Simulation summary

| Crystal | System | Functional | Remark | Result |
|---|---|---|---|---|
| CH3CH2CHC on Rh(100) | - | optB88-vdW//rev-vdW-DF2 | the same calculation in rev-vdW-DF2 missed its lab check | reaction energy of formation from gaseous CH4 and gaseous H2 2.41 eV |
| F on O's site in amorphous In-Ga-Zn oxide (In:Ga:Zn = 1:1:2) | at an O site originally bonded to Ga at 1.82 Å, Zn at 1.96 Å, Zn at 1.97 Å, Fermi level at the conduction band minimum, against ½F2 and ½O2 | r2SCAN meta-GGA | a learned potential made the glass; not checked against measurements; one site in one model; in a larger cell the conduction band may take its electrons; includes a lasting rearrangement of the glass | formation energy in charge state -1 1.24 eV |
| O_i defect in amorphous In-Ga-Zn oxide, cation ratio In:Ga:Zn = 1:4:1 | site hosting a peroxide (O–O) dimer at q = 0, O neighbours Ga at 1.92, 1.95 Å, partner O neighbours Ga at 2.03 Å and Zn at 2.06 Å, n-type limit with EF at the CBM, O chemical potential from ½O2 | HISS | a learned potential made the glass; not checked against measurements, and a related check on crystals missed; one site in one model; includes a lasting rearrangement of the glass | formation energy in charge state -2 -2.64 eV |
| N_O substitutional defect near the Al2O3/GaN(0001) interface | 2.7 Å into the amorphous Al2O3 from interface 1, the Ga face, (0001), of GaN against Al2O3, at a site bonded to 3 Al, Fermi level at the VBM of GaN, against N2 molecules and O2 molecules | HISS | one site in one model; not checked against measurements | defect formation energy in charge state 0 5.00 eV; defect formation energy in charge state -1 6.99 eV |
| near-interface C interstitial in the nitrided SiO2/4H-SiC(11-20) stack | 2.3 Å into the 4H-SiC from interface 2, bonded to 1 C + 1 N + 1 Si at charge +2, bonded to 4 Si at charge -1, Fermi level at the VBM of 4H-SiC, against graphite | HISS | one site in one model; the defect moves or rebonds away from this site; its depth differs with its charge; not checked against measurements | defect formation energy in charge state -1 7.79 eV |
| SiHI2 adsorbed on CsCl-type RuSi(110), Ru/Si termination, Si precoverage 10.3 nm⁻² | slab area 0.97 × 10⁻¹⁴ cm² per cell | r2SCAN+rVV10//rev-vdW-DF2 | the same calculation in rev-vdW-DF2 missed its lab check on clean surfaces | formation energy E_f with respect to gaseous HI, SiH4 and H2 -2.65 eV; adsorption energy relative to that on the clean surface (positive = destabilized) 0.99 eV |
| Ti(CH3) adsorbed on Al-terminated Al3Ti(110) precovered with 5.7 Al(CH3) per nm² | 1.4 nm² cell | rev-vdW-DF2 | this method missed its lab check on clean surfaces; the layer has a lower arrangement that the search missed; the search may have missed a lower arrangement of the layer | formation energy, ΔE_form, using solid Ti, CH4 gas and H2 gas as references 0.15 eV; adsorption energy relative to that on the clean surface (positive = destabilized) -0.57 eV |
| CH3CH(CH2)NCHCH–NiSi(010) adsorption system (nickel/silicon surface termination, Miller indices in the b < a < c setting) | - | r2SCAN+rVV10//rev-vdW-DF2 | the same calculation in rev-vdW-DF2 missed its lab check | formation energy E_f with respect to gaseous CH4, NH3 and H2 3.33 eV |
| V_Ge near the SiO2/Si0.5Ge0.5(001) interface with Si0.5Ge0.5 coherently strained to Si | interface 2, 6.2 Å on the Si0.5Ge0.5 side, 2 Ge + 2 Si coordination at the site, EF = EV of Si0.5Ge0.5, vs. Ge | r2SCAN meta-GGA | one site in one model; not checked against measurements | defect formation energy in charge state 0 3.18 eV |
| H_i near the interfaces of the HfO2/SiO2/Si(110) stack | 1.2 Å into the Si from interface 1, the upper (110) face of Si against SiO2, bonded to 1 O at charge +1, bonded to 1 Si at charge -1, Fermi level at the VBM of Si, against H2 molecules | HSE06 hybrid DFT | one site in one model; its depth differs with its charge; not checked against measurements | defect formation energy in charge state +1 0.05 eV; defect formation energy in charge state -1 2.05 eV |
| acac adsorbed on Ir(100) | acac: acetylacetonate | rev-vdW-DF2 | this method missed its lab check | formation energy E_f with respect to gaseous CH4, H2O and H2 3.57 eV |
| SiH2CH3 adsorbed on Si-terminated PtSi(011) (axes b < a < c) precovered with 6.3 Cl per nm² | 1.58 nm² cell | RPBE//rev-vdW-DF2 | the same calculation in rev-vdW-DF2 missed its lab check on clean surfaces; the surface itself rearranges | formation energy E_f with respect to gaseous CH4, SiH4 and H2 1.17 eV; adsorption energy relative to that on the clean surface (positive = destabilized) 1.40 eV |
| CH3O(ads) on Cl-precovered Mo(110) with an Cl areal density of 5.3 × 10^14 cm⁻² | slab area 1.12 × 10⁻¹⁴ cm² per cell | RPBE//rev-vdW-DF2 | the same calculation in rev-vdW-DF2 missed its lab check on clean surfaces | formation energy E_f with respect to gaseous CH4, H2O and H2 0.88 eV; adsorption energy relative to that on the clean surface (positive = destabilized) 0.58 eV |
| Hf(CH3)2(NH3)Cp2 adsorbed on Hf/N-terminated HfN(100) | - | RPBE//rev-vdW-DF2 | the same calculation in rev-vdW-DF2 missed its lab check; an adsorbate's ring lies on the surface, and has nearly left its metal | ΔE_form (ref. Hf(s), CH4(g), NH3(g), H2(g)) 13.19 eV |
| adsorbed Al(CH3)2Cl2 on the Al/Cu-terminated (001) facet of the η2 phase of CuAl (lattice parameters a > c > b) | - | r2SCAN+rVV10//rev-vdW-DF2 | the same calculation in rev-vdW-DF2 missed its lab check; some starts fell apart, so it may be short-lived | ΔE_form (ref. Al(s), CH4(g), HCl(g), H2(g)) -3.16 eV |
| Sc(MeCp) adsorbed on Sc/Si-terminated ScSi(010) (axes c < a < b) | - | optB88-vdW//rev-vdW-DF2 | the same calculation in rev-vdW-DF2 missed its lab check | formation energy, ΔE_form, using solid Sc, CH4 gas and H2 gas as references 4.88 eV |
| atomic H adsorbed on Al/Rh-terminated RhAl(110) precovered with 8.9 O per nm² | 1.01 nm² cell | optB88-vdW//rev-vdW-DF2 | the same calculation in rev-vdW-DF2 missed its lab check on clean surfaces; the surface itself rearranges; may include a further rebuilding of the surface | energy of formation from H2(g) -0.24 eV; adsorption energy relative to that on the clean surface (positive = destabilized) 0.20 eV |
| SiH3SiH2SiH2(ads) on Si-terminated t-WSi2(112) (O precoverage = 12.9 nm⁻²) | slab area 1.24 × 10⁻¹⁴ cm² per cell | rev-vdW-DF2 | this method missed its lab check on clean surfaces; the surface itself rearranges; may include a further rebuilding of the surface | reaction energy of formation from gaseous SiH4 and gaseous H2 -0.50 eV; adsorption energy relative to that on the clean surface (positive = destabilized) 0.57 eV |
| V_Al near the Al0.25Ga0.75N/GaN(0001) interface, with the Al0.25Ga0.75N pseudomorphic | 1.0 Å into the Al0.25Ga0.75N from interface 2, the N face, (000-1), of GaN against Al0.25Ga0.75N, at a site bonded to 4 N, Fermi level at the VBM of GaN, against fcc Al | HSE06 hybrid DFT | one site in one model; a broken-symmetry spin state; a hybrid's energy for a metal is a doubtful reference; not checked against measurements | defect formation energy in charge state +1 9.04 eV |
| adsorbed ZrF on ZrSi2(021) (axes c < a < b) with Si termination | - | RPBE//rev-vdW-DF2 | the same calculation in rev-vdW-DF2 missed its lab check | formation energy, ΔE_form, using solid Zr, HF gas and H2 gas as references -2.68 eV |
| interstitial F in amorphous Ga-Zn oxide (Ga:Zn = 2:1) | at a site where it rests at charge -1 as a fluoride ion, with F bonded to Ga at 2.05 Å, Zn at 2.05 Å, Fermi level at the conduction band minimum, against ½F2 | HISS | a learned potential made the glass; not checked against measurements; one site in one model; includes a lasting rearrangement of the glass | formation energy in charge state -1 -4.63 eV |
| interstitial O near the SiO2/Si0.75Ge0.25(110) interface, with Si0.75Ge0.25 strained to match Si | 9.2 Å into the Si0.75Ge0.25 from interface 2, bonded to 2 Si at charge 0, Fermi level at the VBM of Si0.75Ge0.25, against O2 molecules | HISS | one site in one model; not checked against measurements | defect formation energy in charge state 0 -2.92 eV |
| Al(N(CH3)2)(acac) adsorbed on Al/Ru-terminated RuAl(110) | acac: acetylacetonate | rev-vdW-DF2 | this method missed its lab check | formation energy relative to Al(s), CH4(g), H2O(g), NH3(g) and H2(g) 2.73 eV |
| CCHCH2CHCCHCH2CO on Pt(111) | - | optB88-vdW//rev-vdW-DF2 | the same calculation in rev-vdW-DF2 missed its lab check | formation energy E_f with respect to gaseous CH4, H2O and H2 7.57 eV |